- Cs2KRbAg2P2 in Pm, #6: GGA-PBEsol hole mass (harmonic mean over directions) 1.574 m_e, shear modulus (Hill average) 9.31 GPa, Young's modulus (Hill average) 24.40 GPa, highest zone-centre vibration of the computed cell 294.0 cm⁻¹, Poisson's ratio (Hill average) 0.310, longitudinal speed of sound in a polycrystal 2.751 km/s
- BeCdHgS3 in Cm: r²SCAN hole mass (harmonic mean over directions) 0.408 m_e
- BeMgSn2Sb4 in I-42m, #121: TASK (remark: doubtful: the gap is so narrow that the bands may be inverted) hole mass (harmonic mean over directions) 0.109 m_e
- Sr2MgSe3 in Immm, #71: GGA-PBEsol hole mass (harmonic mean over directions) 0.394 m_e, shear modulus (Hill average) 28.89 GPa, Young's modulus (Hill average) 72.47 GPa, median energy of the optical transitions 5.436 eV, Poisson's ratio (Hill average) 0.254
- Zn5SeTe4 in I-4, #82: r²SCAN hole mass (harmonic mean over directions) 0.239 m_e
- YZnAsO in R-3m, #166: r²SCAN hole mass (harmonic mean over directions) 0.311 m_e
- KRbI2O6 in Pm, #6: r²SCAN hole mass (harmonic mean over directions) 0.665 m_e, highest zone-centre vibration of the computed cell 800.0 cm⁻¹
- Sc4TeSe5 in C2, #5: GGA-PBEsol hole mass (harmonic mean over directions) 0.321 m_e, shear modulus (Hill average) 28.16 GPa, Young's modulus (Hill average) 74.10 GPa, highest zone-centre vibration of the computed cell 290.6 cm⁻¹, energy of mixing from Sc2Se3 and Sc2Te3 in the R-3c structure 13.83 meV/atom, Poisson's ratio (Hill average) 0.316
- GaAl2B2N5 in Imm2: LDA (remark: doubtful) hole mass (harmonic mean over directions) 0.692 m_e
- CdHgZn2S4 in R3m, #160: rev-vdW-DF2 hole mass (harmonic mean over directions) 0.279 m_e
- Sr2YBiO6 in C2/m, #12: AM05 (remark: doubtful) hole mass (harmonic mean over directions) 1.689 m_e
- Cu4Zn2Si2Se7S in Pm, #6: r2SCAN+rVV10+SOC hole mass (harmonic mean over directions) 0.455 m_e